First-principles data

transition-state theory on r²SCAN+rVV10 predicts that the reaction Mo(cht)(CO)3 → Mo(cht)(CO)2* + CO (Mo(cht)(CO)3 = tricarbonyl(cycloheptatriene)molybdenum) at a full inhibitor layer of acetic acid (bound by AcOH + OH* → C2H3O2* + H2O; 3.4 per nm²), less one molecule per cell, on amorphous SiO₂ with 4.1×10¹⁴ OH/cm² (surface cell area 1.45 nm², p = 10 Pa) (remark: not checked against measurements; from a constrained structure, not a true saddle; one patch of a glass that a learned potential made; the slab has a lower form; with estimated vibrations) has a base-10 logarithm of the per-site net rate in s⁻¹ at 150 °C, assuming no competing reactions of -18.6, a base-10 logarithm of the per-site net rate in s⁻¹ at 250 °C, assuming no competing reactions of -15.3 and a base-10 logarithm of the per-site net rate in s⁻¹ at 350 °C, assuming no competing reactions of -13.0.